Computed values

Cu2Al3 [P-3m1], In substituting for Al (6-fold site), 1 in 18 / r2SCAN meta-GGA / a: 4.134 Å / c-axis lattice parameter: 5.005 Å / mean dopant–neighbour distance over the 6 closest atoms: 2.600 Å / relative change in mean atomic volume: 1.903 %
K2CdCl4 [C2/m], (100) surface, 22.9 Å film / HSE06 hybrid DFT / CBM depth below vacuum: 1.96 eV
hexagonal Zr₅Pb₃Se [No. 193], tellurium atom occupying a selenium lattice site (Te_Se), 1/4 substitution / HSE06 hybrid DFT / average DOS within approximately ±0.4 eV of the Fermi level: 0.354 states/eV per atom
cubic RaHfO₃ [No. 221], neutral radium on the hafnium site (Ra_Hf), 35-atom simulation cell, with respect to the elemental phases / rMS-RPBEl (remark: doubtful: it includes the strain energy of another functional's geometry) / formation energy E_f: 11.46 eV
trigonal AgZnIn [No. 156] / BEEF-vdW / V/N: 20.8 A^3/atom
trigonal WMo₅N₃ [No. 156], neutral vacancy on the molybdenum sublattice (V_Mo) (site 1 of 5), 36-site supercell / r2SCAN meta-GGA / average DOS within approximately ±0.4 eV of the Fermi level: 0.565 states/eV per atom
triclinic La₂W₂O₉ [No. 2], tin atom occupying a tungsten lattice site (Sn_W) (6-fold site), 1/4 substitution / DFT (PBEsol) / total magnetization of the cell: 2 Bohr magnetons / largest atomic spin magnetic moment: 0.521 Bohr magnetons
Ta2Ti6Si5Ge3 [Pm], Mo substituting for Ta (next to 3 Ge, 5 Si, 2 Ta and 2 Ti), 1 in 4 / rev-vdW-DF2 (remark: doubtful: it includes the strain energy of another functional's geometry) / substitution energy: 0.41 eV
hexagonal TiNiSi [No. 189] / HLE17 / average DOS within approximately ±0.4 eV of the Fermi level: 0.734 states/eV per atom
tetragonal CaSc₄Zn₅ [No. 123] / r2SCAN meta-GGA / formation energy: -0.38 eV/atom
BiSb3Se4Te2 [Cm], sheet, 1 layer / HSE06@PBE / ionization potential: 5.83 eV
hexagonal Y₂RhGa₃ [No. 194], (101̄0) face, thickness t = 9.4 Å / DFT (PBEsol) / average DOS within approximately ±0.2 eV of the Fermi level: 0.502 states/eV per atom